DFT results

compound & symmetry & case & method & remark & ⁴³Ca Fermi-contact hyperfine constant [MHz] & anisotropic ⁴³Ca hyperfine constant b (A∥ = a + 2b) [MHz] \\
\hline
monoclinic HfO$_2$ & - & Ca–Cu defect pair ($\mathrm{Ca_{Hf}}$–$\mathrm{Cu_{i}}$), charge +2, spin 1/2, about C1 symmetry, nucleus: Ca with 7 O at 2.18 to 2.39 Å and 1 Cu at 2.56 Å, part of the defect, 2.37 Å from the atom with the most spin & DD-PBE0 on HSE06 geometries & the isotropic part lacks core polarization & -2.60 & -1.40 \\
wurtzite GaN & P6$_3$mc & Be–Ca defect pair ($\mathrm{Be_{Ga}}$–$\mathrm{Ca_{Ga}}$), charge -1, spin 1/2, about C1 symmetry, nucleus: Ca with 4 N at 2.20 to 2.25 Å, part of the defect, 2.25 Å from the atom with the most spin & PBEsol on HSE06 geometries & the isotropic part lacks core polarization & -3.13 & -6.39 \\
beta-Ga2O3 & C2/m & Al on Ga's site next to Ca on Ga's site, charge 0, spin 1/2, on the Ga site with 6 O at a mean 2.00 Å and the Ga site with 6 O at a mean 2.00 Å, about C1 symmetry, nucleus: Ca with 6 O at 2.14 to 2.32 Å, part of the defect, 2.32 Å from the atom with the most spin & r2SCAN on HSE06 geometries & the isotropic part lacks core polarization & 2.97 & -0.10 \\
α-Al2O3 & R-3c & Ca on Al's site next to Hf on Al's site, charge -1, spin 1/2, about C3 symmetry, nucleus: Ca with 6 O at 2.09 to 2.29 Å, part of the defect, 2.83 Å from the atom with the most spin & HSE06 hybrid DFT & the isotropic part lacks core polarization & -4.08 & -0.70 \\
C-type Y$_2$O$_3$ & - & Ca–Ca defect pair ($\mathrm{Ca_{Y}}$–$\mathrm{Ca_{Y}}$), charge -1, spin 1/2, on the Y site with 6 O at a mean 2.28 Å and the Y site with 6 O at a mean 2.28 Å, about C1 symmetry, nucleus: Ca with 6 O at 2.30 to 2.49 Å, part of the defect, 2.49 Å from the atom with the most spin & r2SCAN on HSE06 geometries & this charge is never the stable one; the isotropic part lacks core polarization & 1.57 & -0.18 \\